Computed values

* CuS in C2/c: r²SCAN theoretical band gap 0.0 eV